Simulation summary

The (111) surface of Ir3Rh (Pm-3m) (8.8 Å film) was studied in MS1, where its work function equals 5.47 eV. TiCoAl2 (R3m) was studied in r2SCAN, where its volume equals 14.6 Å³/atom. the tetragonal intermetallic HfTiCu (110) surface (P4/nmm, tetragonal) (film thickness 10.8 Å) was studied in r2SCAN+rVV10, where its density of states within about 0.2 eV of the Fermi level equals 0.979 states/eV per atom. Within HSE12s, the rhombohedral Al₃Ga₂As₂Sb₃ (112̄0) surface (R3m, rhombohedral) (film thickness 8.4 Å) is found to have an ionization potential of 5.31 eV. Within r2SCAN, orthorhombic ZnHgBe₂SeTe₃ (Pmm2, orthorhombic) is found to have a longitudinal speed of sound in a polycrystal of 3.906 km/s, a transverse speed of sound in a polycrystal of 2.154 km/s and an elastic Debye temperature of 242.8 K. Within BEEF-vdW, Heusler GaIr₂Mn is found to have a density of states within about 0.4 eV of the Fermi level of 0.546 states/eV per atom, a spin polarisation near the Fermi level of 88.56 % and a largest spin moment on one atom of 3.400 μB. the orthorhombic intermetallic CoSn₄ (110) surface (Ccce, orthorhombic) (film thickness 5.4 Å) was studied in PBEsol, where its density of states within about 0.2 eV of the Fermi level equals 0.673 states/eV per atom. Within PBEsol+D3(BJ), the Hg_Ga defect (site 1 of 3) in monoclinic indium gallium arsenide (InGa₃As₄) (Pm, monoclinic) (substitution level 1/12) (remark: doubtful: it includes the strain energy of another functional's geometry) is found to have a substitution energy of 1.23 eV.